Simulation summary

* MgPdZn (Imma, No. 74), in the MgNiZn lattice: PBEsol average DOS within approximately ±0.2 eV of the Fermi level 0.321 states/eV per atom
* MnPtCo2 (P4mm, No. 99): r²SCAN average DOS within approximately ±0.2 eV of the Fermi level 0.679 states/eV per atom, spin polarisation near the Fermi level -27.95 %, maximum site-projected spin moment 3.561 μ_B
* ZrNb2MoN4 (Cm, No. 8): LAK average DOS within approximately ±0.2 eV of the Fermi level 0.233 states/eV per atom
* ScPb2BiS6 (Fm-3m, No. 225): r²SCAN average DOS within approximately ±0.2 eV of the Fermi level 0.562 states/eV per atom
* hexagonal ferrous telluride (P63/mmc, No. 194), +1% strain along the [0001] axis, no transverse cell relaxation: r²SCAN average DOS within approximately ±0.2 eV of the Fermi level 0.844 states/eV per atom, average electron speed at the Fermi level 3.439 10⁵ m/s, spin polarisation near the Fermi level -38.78 %, maximum site-projected spin moment 2.263 μ_B [observed: unstrained FeTe (P4/nmm): ordered moment 2 μB (for Fe, approximate, slightly off-stoichiometric)]
* CaIn2Si2 (P4mm, No. 99), +0.5% strain applied along the [001] axis: PBEsol average DOS within approximately ±0.2 eV of the Fermi level 0.167 states/eV per atom, strain energy 0.047 meV per atom, tension-positive uniaxial stress 0.282 GPa
* AgBiGe2P4 (I-4, No. 82): PBEsol+D3(BJ) average DOS within approximately ±0.2 eV of the Fermi level 0.161 states/eV per atom
* TaWS4 (P-6m2): revPBE average DOS within approximately ±0.2 eV of the Fermi level 0.386 states/eV per atom
* SnGe3 (R3m, No. 160), +2% equibiaxial strain in (11-20): LDA average DOS within approximately ±0.2 eV of the Fermi level 0.084 states/eV per atom
* AgInO3 (R3m, No. 160), in the CuInO3 lattice: PBEsol average DOS within approximately ±0.2 eV of the Fermi level 0.340 states/eV per atom
* MgHg2ZnO4 (Pmmm), at 4 GPa: PBE average DOS within approximately ±0.2 eV of the Fermi level 0.152 states/eV per atom
* strontium disilicide (SrSi2) (R-3m, No. 166), in the CaSi2 lattice: PBE average DOS within approximately ±0.2 eV of the Fermi level 0.223 states/eV per atom, average electron speed at the Fermi level 4.491 10⁵ m/s
* CoCu2 (I4/mmm): r²SCAN average DOS within approximately ±0.2 eV of the Fermi level 0.683 states/eV per atom, average electron speed at the Fermi level 4.042 10⁵ m/s, spin polarisation near the Fermi level -60.06 %, maximum site-projected spin moment 1.899 μ_B
* CuBiTe2 (R3m, No. 160): PBE average DOS within approximately ±0.2 eV of the Fermi level 0.300 states/eV per atom
* Zr5C2N3 (R-3m, No. 166): PBEsol average DOS within approximately ±0.2 eV of the Fermi level 0.238 states/eV per atom
* RuNiGe2 (P21/m, No. 11), -2.4% equibiaxial strain in (001): PBEsol average DOS within approximately ±0.2 eV of the Fermi level 0.383 states/eV per atom, strain energy 13.61 meV per atom, mean biaxial stress (tension positive) -6.452 GPa